Formula; Symmetry; System; Functional; Remark; Calculated band gap [eV]
MnCo2Sn3; No. 65; biaxially strained by -1% in the (100) plane; HSE06; doubtful: it relaxed to a cell whose proportions differ from the given one's by over 8%; 0.00